HfTaNbAu (space group I4/mmm)
functional: PET-OMat-S (machine-learned potential)
aggregate shear-wave velocity VS: 1.864 km s⁻¹
Debye temperature from elastic constants: 234.5 K

Cu2TlAlSeS3 (space group P1)
functional: SevenNet-l3i5 (machine-learned potential)
aggregate shear-wave velocity VS: 2.009 km s⁻¹
Debye temperature from elastic constants: 241.9 K